KHgTlTe [#216], Bi-for-Te substitution (Bi(Te)), on 1 of 8 sublattice sites; DFT-HSE06; total magnetic moment per cell: 1 μ_B; maximum local spin moment: 0.252 μ_B
GeSbTe [#52], 2D form, layer count 2; HSE06+D3(BJ); calculated smallest direct gap: 1.691 eV